MgZrB2O6 (R-3, No. 148)
functional: GGA-PBE
magnetization M: 0.00 Bohr magnetons per atom

MnBeB (Pnma)
functional: r²SCAN
V/N: 8.0 A^3/atom

Cu4TlBr5 (P-4m2, No. 115)
functional: r²SCAN+rVV10
compression modulus: 45 GPa

Hg2As2PBr (C2/c, No. 15)
functional: DD-RSH-CAM with spin-orbit coupling
theoretical band gap: 1.47 eV

NiVH3 (Cmcm, No. 63)
functional: r²SCAN
magnetization M: 0.00 Bohr magnetons per atom

CuLuP2Se6 (P31c, No. 159)
functional: r²SCAN+rVV10
enthalpy of formation: -0.62 eV/atom

Hg2HfI6 (R-3)
functional: HSE
theoretical E_g (direct): 2.59 eV

TaAgTl2S4 (Cm, No. 8)
functional: HSE
theoretical band gap: 2.28 eV

TcTiCa2O6 (P21/c, No. 14)
functional: r²SCAN
enthalpy of formation: -2.94 eV/atom

NiLiO2 (P21/c, No. 14), u: 12.0, double counting: following, kelvin: 600
functional: PBEsol+DMFT at 600 K with U = 12 eV
share of the density of states projected onto magnetic ions at the poorer gap edge in dynamical mean-field theory (0 if there is no gap or a wide band sets it): 0.0 %

S4I (P21/m, No. 11)
functional: r²SCAN+D4
D_calc: 2.76 g/cm3
energy relative to competing phases: 15 meV per atom

TlMg3Sm2 (R-3m, No. 166)
functional: r²SCAN
enthalpy of formation: -0.24 eV/atom

NbNaO3 (I-42d, No. 122)
functional: r²SCAN
enthalpy of formation: -2.63 eV/atom
observed: NbNaO3 (Pbcm): formation enthalpy -1315.9 kJ/mol (298 K)

OsGdSr2O6 (C2/m, No. 12)
functional: r²SCAN
magnetization M: 0.00 Bohr magnetons per atom

Sr3CTe (Pm-3m, No. 221)
functional: r²SCAN+rVV10
D_calc: 4.39 g/cm3
energy of cohesion: 3.75 eV/atom
DOS at the Fermi level: 0.19 per eV per atom

MnF4 (P-421m, No. 113)
functional: r²SCAN+U
D_calc: 3.70 g/cm3
energy relative to competing phases: 16 meV per atom